First-principles data

| Crystal | Symmetry | Method | Theoretical density [g cm⁻³] | Energy above the convex hull of competing phases [meV per atom] | Cohesive energy Ec [eV atom⁻¹] |
|---|---|---|---|---|---|
| barium strontium tin selenide (BaSr2SnSe4) | P4/mmm | r²SCAN | 4.90 | 63 | 4.23 |